Simulation summary

* α-quartz SiO2, H_{i}–F_{O} center, q = +1, S = 1/2, approximately C1 symmetry: DFT-HSE06 (remark: this charge is never the stable one) total spin-up minus spin-down population of the F atoms 0.00 electrons, total spin-up minus spin-down population of the H atoms 0.76 electrons, total spin-up minus spin-down population of the O atoms 0.23 electrons, total spin-up minus spin-down population of the Si atoms 0.02 electrons